DFT results

1. AgBr(100) (Fm$\bar{3}$m) deposited on BaTe(100) (Fm$\bar{3}$m): r2SCAN+rVV10 work of interfacial separation 0.644 J/m², smallest cross-interface atomic separation 2.68 Å, dipole potential step across the interface 0.881 eV
2. TaMoN(001) (P4/nmm) deposited on Nb$_2$C(201) (Pnma): r2SCAN+rVV10 work of interfacial separation 3.32 J/m², smallest cross-interface atomic separation 2.12 Å, Φ(TaMoN) − Φ(Nb$_2$C) -1.33 eV